Calculated properties

amorphous Si₃N₄ with NH₂ and NH site densities of 4.3 and 4.3 nm⁻², respectively, vs. amorphous SiO₂ with an OH site density of 4.1 nm⁻², initial uptake of bis(2,4-dimethylpentadienyl)ruthenium with no inhibitor, precursor partial pressure 10 Pa by transition-state theory on HSE06-D3(BJ)//r2SCAN+rVV10 (no better than guessing on published processes) (remark: r2SCAN+rVV10 missed its lab check on sticking probabilities; first steps on ideal surfaces, not a film's selectivity; one patch of a glass that a learned potential made; the slab has a lower form; this approach missed its lab check on selectivity; uptake on Si3N4 may be too high; uptake on SiO2 is rough) → log10 of the uptake rate on Si3N4 over that on SiO2 (250 °C) -0.3